Simulation summary

ZnO (wurtzite, P6_3mc), (0001) film, in-plane biaxial strain +3%, best (lowest) unconstrained path found for reversing P in 48 f.u. / HSE06 on r2SCAN+rVV10 geometries / calculated energy band gap (at the transition state) 2.6 eV
polar orthorhombic (Pca21) Hf0.25Zr0.75O2 with uncompensated vacancies on 6.25% of the O sites, stress-free, one quasi-random Zr24Hf8O60 cell / HSE06 (remark: not checked against measurements) / calculated energy band gap (counting any defect levels) 1.6 eV